DFT results

According to PBEsol, PdNiAuZn intermetallic (F-43m) has a formation enthalpy of -0.20 eV/atom.
At the r2SCAN level, GaAl6SbAs6 (Cm) shows a formation enthalpy of -0.54 eV/atom.
At the PBEsol level, Pt6CuAl (P4/mmm) shows a formation enthalpy of -0.39 eV/atom.
At the revPBE level, K2N2O3S3 (Pm) shows a formation enthalpy of -0.55 eV/atom.
According to LDA, hafnium niobium titanium oxide (HfNbTiO6) (P3m1) has a formation enthalpy of -3.30 eV/atom.
According to PW91, RbFe2Bi2 intermetallic (I4/mmm) (FM ordering) (remark: doubtful: it includes the strain energy of another functional's geometry) has a formation enthalpy of 0.18 eV/atom.
At the revTPSS level, W2Sn2S5Se3 (Cm) (remark: doubtful: it includes the strain energy of another functional's geometry) shows a formation enthalpy of -0.35 eV/atom.
According to MACE-MPA-0 (machine-learned potential), potassium bismuth niobium oxide (KBiNb2O6) (Pmm2) has a formation enthalpy of -2.22 eV/atom.
At the SevenNet-0 (machine-learned potential) level, lanthanum lutetium aluminum oxide (LaLuAl2O6) (P4/mmm) shows a formation enthalpy of -3.25 eV/atom.
According to r2SCAN, As2AlN3 (R3) (remark: doubtful: it includes the strain energy of another functional's geometry) has a formation enthalpy of 0.26 eV/atom.
At the PBEsol level, nickel scandium oxide (NiSc2O4) (I4/mmm) (remark: doubtful) shows a formation enthalpy of -2.40 eV/atom.
At the LDA level, ordered ZnTe0.75Se0.25 (Pm-3m) shows a formation enthalpy of -0.16 eV/atom.
At the SevenNet-l3i5 (machine-learned potential) level, Na2AuAgZn2 intermetallic (P-6m2) (remark: doubtful: it relaxed to a cell whose proportions differ from the given one's by over 8%) shows a formation enthalpy of -0.13 eV/atom.
According to PBE+U, manganese niobium oxide (MnNb2O7) (Cm) has a formation enthalpy of -2.61 eV/atom.
At the SCAN level, tantalum niobium nitride (Ta5NbN6) (Cm) (remark: doubtful: it includes the strain energy of another functional's geometry) shows a formation enthalpy of -1.32 eV/atom.
According to MS2, TiTaW intermetallic (Imma) (remark: doubtful: it includes the strain energy of another functional's geometry) has a formation enthalpy of 0.02 eV/atom.
At the PBE level, erbium monoarsenide (ErAs) (Fm-3m) shows a formation enthalpy of -1.30 eV/atom. Experimentally, it has a formation enthalpy of -75.6 kcal/mol, or -1.64 eV/atom (NaCl structure).
At the PET-OMat-S (machine-learned potential) level, germanium carbide (GeC) (Cm) shows a formation enthalpy of 0.63 eV/atom.
At the rev-vdW-DF2 level, tin gallium oxide (Sn2Ga2O5) (P-3m1) shows a formation enthalpy of -1.37 eV/atom.
At the MACE-MPA-0 (machine-learned potential) level, KInOS (Pmm2) shows a formation enthalpy of -1.15 eV/atom.
At the SevenNet-0 (machine-learned potential) level, SnSiC2 (P-4m2) shows a formation enthalpy of 0.31 eV/atom.
According to PET-OMat-S (machine-learned potential), Sc4AlBN6 (P3m1) has a formation enthalpy of -1.29 eV/atom.
According to r2SCAN, Al7Ge2Si7 (P3m1) has a formation enthalpy of 0.29 eV/atom.
At the rev-vdW-DF2 level, zirconium telluride (Zr3Te4) (R-3m) shows a formation enthalpy of -0.64 eV/atom.
According to PET-OMat-S (machine-learned potential), Li4Sr intermetallic (P63/mmc) has a formation enthalpy of 0.00 eV/atom.
According to r2SCAN, magnesium cadmium mercury sulfide (MgCd2HgS4) (P1) (ordering with P1 symmetry, 56% of pairs unlike) (remark: doubtful: it includes the strain energy of another functional's geometry) has a formation enthalpy of -0.85 eV/atom.
At the PBEsol+D3 level, calcium cadmium chloride (CaCdCl4) (C2/m) shows a formation enthalpy of -2.07 eV/atom.
According to PET-MAD-S 1.6 (machine-learned potential), Al4PAsSb2 (P3m1) has a formation enthalpy of -0.39 eV/atom.
At the PET-OMAD-S (machine-learned potential) level, scandium aluminum nitride (Sc5Al2N7) (C2/m) shows a formation enthalpy of -1.82 eV/atom.
According to LDA, tantalum iridium oxide (TaIrO4) (P21/c) has a formation enthalpy of -2.29 eV/atom.
According to r2SCAN, barium strontium zirconium oxide (BaSrZr2O6) (P4/mmm) (remark: doubtful: it includes the strain energy of another functional's geometry) has a formation enthalpy of -3.61 eV/atom.
According to PBEsol, lithium strontium tantalum sulfide (Li2SrTa2S7) (I4/mmm) has a formation enthalpy of -1.17 eV/atom.